Task: estimate the r²SCAN+rVV10 result for MgAt2 (space group I-42d, No. 122) (remark: doubtful).
Answer: directionally averaged hole effective mass (harmonic mean) 0.839 m₀

Task: estimate the HSE06 result for Ti2NbSn (space group P42/mmc) (on the lattice of Ti2VSn).
Answer: theoretical band gap E_g 0.00 eV

Task: estimate the vdW-DF-cx result for Al2InAs2Sb (space group Cm, No. 8).
Answer: directionally averaged hole effective mass (harmonic mean) 0.139 m₀

Q: What does HSEsol give for AuUSb2 (space group P4/nmm, No. 129) ((001) in-plane biaxial strain of +2%) (remark: doubtful: the result may have an error that comes from the set-up or the analysis)?
A: The max. atomic spin moment m_s is 2.262 μB.

Task: estimate the MACE-MPA-0 (machine-learned potential) result for Ti2Ta2NiCo6 (space group P3m1, No. 156).
Answer: G_H 57.89 GPa, Hill-averaged Young's modulus 158.8 GPa, C11 303.4 GPa, C12 181.0 GPa, C13 126.4 GPa and C33 372.5 GPa

Q: What does BEEF-vdW give for IrTiO4 (space group P-42_1m, No. 113)?
A: The electronic DOS in a window of about ±0.4 eV centered on the Fermi energy is 0.376 states/eV per atom.

Task: estimate the r2SCAN result for In2Ba3O6 (space group I4/mmm, No. 139) (under uniaxial strain of +1.5% in the [100] direction).
Answer: directionally averaged hole effective mass (harmonic mean) 0.937 m₀, strain-induced change in total energy 0.758 meV atom⁻¹ and σ (uniaxial, tension positive) 1.031 GPa

Q: What does r²SCAN+rVV10 give for NiOF3 (space group C2/m, No. 12)?
A: The lattice parameter along the a axis is 11.77 Å, the b lattice parameter is 3.000 Å, the c-axis lattice parameter is 7.093 Å, the ρ_calc is 3.610 g/cc, the ⟨d_NN⟩ is 1.722 Å and the conventional-cell β is 104.7 degrees.

Q: What does HSE06+D3(BJ) give for C16H4Cl4N4 (space group P-1, No. 2)?
A: The theoretical direct band gap is 2.298 eV.

Q: What does PET-OMAD-S (machine-learned potential) give for ZrScP2 (space group P4/mmm, No. 123)?
A: The bulk modulus is 121 GPa.

Q: What does PET-OMat-S (machine-learned potential) give for Au7AgPdSn3 (space group Imm2)?
A: The bulk modulus is 99 GPa.

Q: What does Stillinger-Weber (force field) give for CdHgSTe (space group R3m, No. 160)?
A: The bulk modulus is 51 GPa.

Task: estimate the HSE06+D3 result for C4H10N2O4 (space group P2_12_12_1, No. 19) ((001) biaxial strain, ε_∥ = -1.5%, ε_⊥ = 0).
Answer: ⟨d_NN⟩ 1.092 Å, shortest H nearest-neighbour distance 0.976 Å and maximum distance from H to its first-shell neighbors 1.093 Å

Q: What does r2SCAN give for ZnSnPb2S4 (space group Pm, No. 6)?
A: The strong-absorption onset (α = 10 μm⁻¹) is 2.370 eV, the spectral reflectance at 589 nm is 29.81 %, the optical constant n at 589 nm is 3.397, the imaginary refractive index (589 nm) is 0.161, the optical constant n at 193 nm is 1.405 and the imaginary refractive index (193 nm) is 1.873.

Q: What does r2SCAN give for ZnAg2Hf2F14 (space group C2/m, No. 12)?
A: The m_e* is 1.68 m₀.

Q: What does r2SCAN give for WV (space group Pm-3m, No. 221)?
A: The volume per atom is 14.4 Å^3/atom.

Task: estimate the PBEsol result for CoAu5In2 (space group Pmm2).
Answer: volume per atom 17.1 Å^3/atom

Task: estimate the HSE06 result for Bi2Ag2CuFr3 (space group P-1, No. 2) (P-1 site ordering, fraction of unlike pairs = 67%).
Answer: theoretical band gap E_g 1.45 eV

Q: What does TM give for In4SnC2Te (space group P-6m2)?
A: The volume per atom is 19.6 Å^3/atom.

Task: estimate the PET-OMat-S (machine-learned potential) result for Hf8V (space group I4/mmm).
Answer: wavenumber of the lowest-lying optical phonon at the Brillouin zone centre (negative if imaginary) -50.23 cm^-1

Task: estimate the PBEsol result for CoRhIrV (space group Pmmm, No. 47) (4 GPa).
Answer: electronic DOS in a window of about ±0.2 eV centered on the Fermi energy 0.602 states/eV per atom and Fermi-surface average of v_F 4.190 10⁵ m/s

Q: What does MACE-MPA-0+D3(BJ) (machine-learned potential) give for SiH3Br (space group Cmc2_1, No. 36)?
A: The ΔE_f is -0.37 eV/atom.

Q: What does r2SCAN give for Al5Ni2Co2Ir (space group R3m, No. 160)?
A: The theoretical band gap E_g is 0.00 eV.

Q: What does rVV10 give for C18H15NO2 (space group P2_1, No. 4) (remark: doubtful: the cell isn't fully relaxed)?
A: The m_e* is 2.60 m₀.